Calculated properties

Crystal & Space group & System & Method & Result \\
\hline
Ag3CdNiSe4 & P-43m & spins ferromagnetic & DFT (PBE) & density of states within about 0.4 eV of the Fermi energy 0.720 states/eV per atom; degree of spin polarisation around EF -13.72 %; maximum site-projected spin moment 0.709 μ_B \\
NiCu2Zn & P4/mmm & +2% biaxial strain in the (001) plane, other dimensions held & PET-MAD-S 1.6 (machine-learned potential) & elastic strain energy 8.446 meV/atom; avg. in-plane stress (+ = tension) 5.572 GPa \\